Simulation summary

With r2SCAN, we obtain for Zn9Ag2Sr3 (space group Immm, no. 71) a resistivity × MFP, worst axis of 22.3 ×10⁻¹⁶ Ω m². With r2SCAN, we obtain for Pb2V2O5(SeO3)2 (space group P-1) an electron density-of-states effective mass of 9.1 mₑ, a N_c at 300 K of 6.9e+20 cm^-3, a gap to the next-higher conduction band of 0.01 eV, a m_h* of 3.1 mₑ, a valence-band density-of-states effective mass of 4.7 mₑ and an effective density of states for holes at T = 300 K of 2.6e+20 cm^-3. Calculations on CrMn2Se6 (space group C2/m, no. 12) with r²SCAN+rVV10 yield a Mn 3d partial density of states at the Fermi level per eV per Mn atom of 0.054, a Cr 3d partial density of states at the Fermi level per eV per Cr atom of 0.29 and a Se 4p partial density of states at the Fermi level per eV per Se atom of 0.32. With r2SCAN, we obtain for Sn2Pd2Ca (space group P4/nmm, no. 129) a reflectance at 450 nm of 46 %, a reflectance at 550 nm of 67 %, a reflectance at 633 nm of 74 % and a reflectance at 650 nm of 74 %. Calculations on Sn2GaAu6 (space group C2/m, no. 12) with r2SCAN yield a V/N of 21.4 Å³ per atom. With r²SCAN+rVV10, we obtain for the 119Sn Mössbauer spectrum of Ba2InSnS5 (space group Cmc21) a Sn IS vs. CaSnO3 or SnO2 of 2.17 mm/s, a Sn Mössbauer ΔE_Q of 1.00 mm/s, an electric field gradient V_zz at Sn of -11.0 ×10²¹ V/m² and a Sn quadrupolar asymmetry parameter η_Q of 0.81. With r2SCAN, we obtain for Zn5Cu4Si (space group C2/m, no. 12) a V/N of 13.5 Å³ per atom. Calculations on Sn2Pd4SrBa (space group P-6m2, no. 187) with r2SCAN yield a mean Ba Bader volume of 29.0 Å3, a mean Sr Bader volume of 20.4 Å3, a mean Pd Bader volume of 24.3 Å3 and a mean Sn Bader volume of 26.7 Å3. Calculations on Ca2LaSnO (space group P4/mmm) with r2SCAN yield an O NQCC (absolute value) of 1.22 MHz and a highest NQR transition frequency for O of 0.367 MHz. With r2SCAN, we obtain for Cs3Nb5O14 (space group P31m) a ΔE_f of -2.75 eV per atom. Calculations on TaEuK5P4 (space group Cc, no. 9) with r²SCAN+rVV10 shifted to the HSE06 gap yield a refractive index n (λ → ∞) of 2.31, an electronic contribution to the dielectric constant of 5.32, a n at 589 nm of 2.40, an optical anisotropy Δn in the long-wavelength limit of 0.118, an optical anisotropy Δn (589 nm) of 0.194 and a photon energy hν at the 1 per micron onset of direct absorption of 1.84 eV. With r²SCAN+rVV10, we obtain for NpLiKCl6 (space group P-31c, no. 163) a hole eff. mass (c direction) of 36 mₑ. Calculations on K3TeS2 (space group P-62m, no. 189) with HSE06 yield a theoretical band gap of 1.10 eV. With r2SCAN, we obtain for BiAg2YS4 (space group P2/m, no. 10) a mean net atomic charge of Ag from Bader analysis of 0.50 e, a mean net atomic charge of Y from Bader analysis of 2.03 e, a mean net atomic charge of Bi from Bader analysis of 1.35 e and a mean net atomic charge of S from Bader analysis of -1.10 e. Calculations on Sc2NiPt (space group Fm-3m) with r2SCAN (remark: metallic, and in good metals electrons carry most of the heat) yield a Pugh's ratio B/G of 2.94, a speed of sound (longitudinal) of 4.79 km s⁻¹, a transverse sound velocity of 2.32 km s⁻¹, a v_m of 2.61 km s⁻¹, a Debye temperature of 303 K and a theoretical minimum κ_L of 0.80 W/(m K). With r2SCAN, we obtain for CoFe6 (space group R-3, no. 148) a C_abs/V of a small sphere in water (400–700 nm) of 15 μm²/μm³ and a C_abs/V of a small sphere in water (700–1350 nm) of 5.9 μm²/μm³. With r2SCAN, we obtain for AlZn2Sr (space group Pnma, no. 62) a spectral position of the reflectivity minimum of 740 nm and a dip reflectivity R_dip of 54 %. With r²SCAN+rVV10, we obtain for GeP (space group P-3m1) an interband ε_2 at 3 eV of 6.4 and an interband ε_2 at 5 eV of 20. With r²SCAN+rVV10, we obtain for USr4N4 (space group C2/m, no. 12) a U–N nearest-neighbor distance of 2.02 angstrom and a Sr–N nearest-neighbor distance of 2.52 angstrom. With r2SCAN, we obtain for PuSc3S4 (space group R-3m, no. 166) a C_abs/V of a small sphere in water (400–700 nm) of 47 μm²/μm³ and a C_abs/V of a small sphere in water (700–1350 nm) of 7.6 μm²/μm³. With r2SCAN, we obtain for LaTa2O6 (space group C2/m) a C46 of 25.3 GPa. With r2SCAN, we obtain for Pd2IrLa4 (space group C2/m, no. 12) a V/N of 28.7 Å³ per atom. Calculations on Ba2AuIn4Ga3 (space group P-4m2) with r2SCAN yield an In–Ga nearest-neighbor distance of 2.74 angstrom, an Au–In nearest-neighbor distance of 2.79 angstrom and a Ba–In nearest-neighbor distance of 3.65 angstrom. Calculations on CrIn2KCl6 (space group P21/c, no. 14) with r²SCAN+U+rVV10 yield an onset of opposite-spin states below the top of the valence band of 0.07 eV and a CBM offset between the two spin channels of 1.21 eV.